DFT results

monoclinic Zr4S5Te3 [Pm] was studied in PBE+D3(BJ), where its density equals 5.078 g/cm³, its mean distance to the nearest neighbour equals 2.629 Å, its lattice constant a equals 6.439 Å, its lattice constant b equals 3.713 Å, its lattice constant c equals 12.43 Å and its β of the conventional cell equals 92.02 °.